Simulation summary

[r²SCAN+U] Ca4MnFe3Si10O30 in P1, triclinic: net spin moment = 0.00 μ_B/atom
[r2SCAN] YScO3 in P63cm: electron effective mass = 0.99 m0
[r²SCAN+rVV10] C13H14Cl2N2Zn in P2_1/m, monoclinic: linear pressure coefficient of Eg = -121 meV/GPa, calculated bandgap volume deformation potential αV = 1.44 eV, calculated volume deformation potential of the minimum direct band gap = 1.02 eV, incompressibility K = 11.9 GPa
[r2SCAN] MgNi4Sn6 in I-42m, tetragonal: volume per atom = 19.1 A^3/atom
[r2SCAN] Ni3SnSe4 in C2, monoclinic: dNN(Ni–Se) = 2.32 Å, dNN(Sn–Se) = 2.63 Å
[r2SCAN] Sc2Pd5Si3 in Cmc2_1, orthorhombic: dNN(Pd–Si) = 2.34 Å, dNN(Sc–Si) = 2.71 Å, dNN(Sc–Pd) = 2.82 Å
[r2SCAN] FrIF2 in R-3m, rhombohedral: volume per atom = 34.8 A^3/atom
[r2SCAN] VPt2Au in P4/mmm: bulk elastic modulus = 196 GPa
[r2SCAN] Ca3Pt2Au in Cmmm, orthorhombic: Ca 3d partial density of states at the Fermi level per eV per Ca atom = 0.23, Pt 5d partial density of states at the Fermi level per eV per Pt atom = 0.086, Au 5d partial density of states at the Fermi level per eV per Au atom = 0.030
[r2SCAN] TaNb14In in P4/mmm (remark: metallic, and in good metals electrons carry most of the heat): bulk/shear modulus ratio = 4.34, P-wave velocity VP = 4.95 km s⁻¹, vt = 2.08 km s⁻¹, average sound speed v_avg = 2.35 km s⁻¹, Debye temperature = 266 K, κ_min = 0.73 W m⁻¹ K⁻¹
[r2SCAN] Rb2KWO3F3 in Fmm2: number of 2p electrons per oxygen atom in filled states = 4.9, band center ε_2p − E_VBM of occupied O states = -1.57 eV, number of 2p electrons per fluorine atom in filled states = 5.7, band center ε_2p − E_VBM of occupied F states = -3.81 eV
[r2SCAN] Ti3InN in Cmmm, orthorhombic: bulk elastic modulus = 137 GPa
[r²SCAN+U] inverse spinel CuGa2O4 in P4_122, tetragonal: mean Cu Bader volume = 8.5 Å^3, mean Ga Bader volume = 7.8 Å^3, mean O Bader volume = 11.8 Å^3
[r2SCAN] Y2S3 in P2_1/m, monoclinic: conduction-band density-of-states effective mass = 0.96 m0, effective density of states in the conduction band at 300 K = 2.4e+19 per cm³, spacing of the two lowest CBs = 0.51 eV, effective mass of holes = 0.82 m0, hole density-of-states effective mass = 1.2 m0, effective density of states in the valence band at 300 K = 3.4e+19 per cm³
[r2SCAN] Ga4SnO7 in Pmn2_1, orthorhombic: bulk elastic modulus = 43 GPa
[r2SCAN] LaNi2Bi2 in P4/nmm: average interband ε₂ between 800 and 2500 nm = 32
[r²SCAN+rVV10] La6CP2Se3 in C2/m, monoclinic: plasma frequency = 3.29 eV, RMS Fermi velocity = 5.68 ×10⁵ m/s, figure of merit ρ0λ = 26.9 ×10⁻¹⁶ Ω m², lowest Drude plasma frequency = 3.06 eV, maximum plasma energy ħω_p = 3.43 eV, product of bulk resistivity and mean free path (ρ0λ) along the optimal axis = 24.1 ×10⁻¹⁶ Ω m²
[r2SCAN] Bi6TeO12 in R-3, rhombohedral: calculated bandgap volume deformation potential αV = 2.33 eV, calculated volume deformation potential of the minimum direct band gap = 1.91 eV
[r²SCAN+rVV10] EuBi2 in I4_1/amd, tetragonal: number of 5d electrons per europium atom in filled states = 1.7, number of 4f electrons per europium atom in filled states = 6.8, band center ε_4f − EF of occupied Eu states = -0.49 eV, number of 6s electrons per bismuth atom in filled states = 1.7, band center ε_6s − EF of occupied Bi states = -10.92 eV, number of 6p electrons per bismuth atom in filled states = 3.2
[r²SCAN+U] Li2PuF8 in I4/mmm, tetragonal: formation enthalpy = -2.89 eV/atom
[r2SCAN] LaRhIn2 in Cmcm, orthorhombic: elastic constant C44 = 44.4 GPa, elastic constant C55 = 61.4 GPa, elastic constant C66 = 13.7 GPa
[r²SCAN+U+rVV10 shifted to the HSE06 gap] AlVCl6 in C2/c, monoclinic: n∞ = 1.86, electronic dielectric constant = 3.45, n(589 nm) = 1.90, Δn (long-wavelength limit) = 0.061, birefringence Δn at 589 nm = 0.072, Abbe coefficient = 25
[r2SCAN] Au8In3Sn in Cm, monoclinic: average Au Bader charge = -0.42 e, average In Bader charge = 0.83 e, average Sn Bader charge = 0.87 e
[r²SCAN+rVV10] Cs2TeI4Br2 in I4/mmm, tetragonal: modulus of the bromine nuclear quadrupole coupling e²Qq/h = 287 MHz, max. NQR freq. (Br) = 144 MHz
[r2SCAN] Cs4Ag3SrF12 in Im-3m, cubic: mean Cs Bader volume = 32.4 Å^3, mean Ag Bader volume = 14.7 Å^3, mean Sr Bader volume = 15.9 Å^3, mean F Bader volume = 14.9 Å^3
[r2SCAN] HfPd4Au3 in P4/mmm: average Hf Bader charge = 1.90 e, average Pd Bader charge = -0.24 e, average Au Bader charge = -0.31 e
[r2SCAN] MgAg4Zn2Ga2 in C2/m, monoclinic: G-modulus = 20.3 GPa, elastic modulus (E) = 56.4 GPa, Poisson's coefficient ν = 0.39, ρ_calc = 8.11 g/cm³, incompressibility K = 83.2 GPa, universal elastic anisotropy index = 1.7
[HSE06] BiMnO2Cl in P2_1/m, monoclinic: magnitude of the largest Mn magnetic moment within atomic spheres = 4.17 μ_B
[r²SCAN+U] Ca2TaMoO6 in C2/m: modulus of the tantalum nuclear quadrupole coupling e²Qq/h = 318 MHz, max. NQR freq. (Ta) = 68.1 MHz, EFG Vzz (Mo) = -1.98 ×10²¹ V/m², ηQ(Mo) = 0.54, modulus of the molybdenum nuclear quadrupole coupling e²Qq/h = 1.05 MHz, max. NQR freq. (Mo) = 0.301 MHz
[r2SCAN] BaCuAs2 in Cmcm, orthorhombic: N(EF) = 0.28 per eV per atom
[r2SCAN] Mg5AgIn2Ga2 in P4/mbm, tetragonal: mean Mg Bader volume = 7.9 Å^3, mean Ag Bader volume = 38.9 Å^3, mean In Bader volume = 33.0 Å^3, mean Ga Bader volume = 34.6 Å^3
[r2SCAN] MgNi3B in Pm-3m: number of 3d electrons per nickel atom in filled states = 8.9, band center ε_3d − EF of occupied Ni states = -2.24 eV, number of 2p electrons per boron atom in filled states = 3.0, band center ε_2p − EF of occupied B states = -4.79 eV